According to r²SCAN-D4//ωB97X-D3(BJ), dissociative electron attachment to gas-phase CoH(CO)2 yielding Co(CO)2⁻ + H (remark: not checked against measurements; a ground state's spin is unsure) has a thermochemical reaction threshold ΔE(0 K) of 1.16 eV. At the r²SCAN-D4//ωB97X-D3(BJ) level, the gas-phase dissociative ionization e⁻ + GeMe3(CH2tBu) → GeMe3 + CH2tBu⁺ (rearranged) + 2 e⁻ (remark: not checked against measurements) shows a thermochemical reaction threshold ΔE(0 K) of 9.48 eV.